We ran DFT (r2SCAN) on Sb substituting for Bi in K2YBiS4 (P2/m) (1 in 4) and found that its lattice constant a is 7.097 Å, its lattice constant b is 4.071 Å, its lattice constant c is 7.687 Å, its mean distance from the doped site to its 6 nearest neighbours is 2.785 Å and its change in volume per atom is -0.548 %.
We ran DFT (r2SCAN) on monoclinic lead zirconate titanate 50/50 (Pb2ZrTiO6) (Cm) and found that its lattice constant a is 5.967 Å, its lattice constant b is 5.805 Å and its lattice constant c is 7.977 Å.
We ran DFT (r2SCAN) on monoclinic AlIn3As4 (Cm) and found that its lattice constant a is 7.345 Å, its lattice constant b is 4.241 Å and its lattice constant c is 27.86 Å.
We ran DFT (r2SCAN) on trigonal In3AgAuPtY3 (P3) and found that its lattice constant a is 7.851 Å and its lattice constant c is 3.776 Å.
We ran DFT (r2SCAN) on Ga incorporated on the B sublattice (site 2 of 2) in hexagonal AlB2P3 (P63mc) (1-in-16 replacement) and found that its lattice constant a is 3.424 Å, its lattice constant c is 17.48 Å, its mean distance from the doped site to its 4 nearest neighbours is 2.259 Å and its change in volume per atom is 2.540 %.
We ran DFT (r2SCAN) on tetragonal Ga7InBa2 (P-4m2) and found that its lattice constant a is 4.631 Å and its lattice constant c is 10.88 Å.
When tetragonal Y4CSn2 (I4/mmm) is calculated with DFT (r2SCAN), the lattice constant a is 4.790 Å and the lattice constant c is 15.94 Å.
When Se incorporated on the S sublattice (next to 1 Zn) in rhombohedral In2Zn2S5 (R3m) (1-in-20 replacement) is calculated with r2SCAN+D3(BJ), the lattice constant a is 3.871 Å, the lattice constant c is 45.51 Å, the mean distance from the doped site to its nearest neighbour is 2.332 Å and the change in volume per atom is 0.632 %.
We ran DFT (r2SCAN) on Ti2Ru2NiAl (P3m1) and found that its lattice constant a is 4.243 Å and its lattice constant c is 5.250 Å.
We ran DFT (r2SCAN) on Hf incorporated on the Co sublattice in L12 Pt3Co (1-in-8 replacement) and found that its lattice constant a is 3.890 Å, its mean distance from the doped site to its 12 nearest neighbours is 2.784 Å and its change in volume per atom is 1.593 %.
When F incorporated on the O sublattice (2-fold site) in tetragonal HfMnAs2O8 (I-4m2) (1-in-24 replacement) is calculated with hybrid DFT (HSE06) (remark: not the ground state), the lattice constant a is 6.795 Å, the lattice constant c is 6.180 Å, the mean distance from the doped site to its nearest neighbour is 2.053 Å and the change in volume per atom is 1.537 %.
When Te incorporated on the As sublattice in tetragonal In2AgAsS2 (I-4m2) (1-in-5 replacement) is calculated with DFT (r2SCAN), the lattice constant a is 4.227 Å, the lattice constant c is 17.83 Å, the mean distance from the doped site to its 4 nearest neighbours is 2.876 Å and the change in volume per atom is 2.550 %.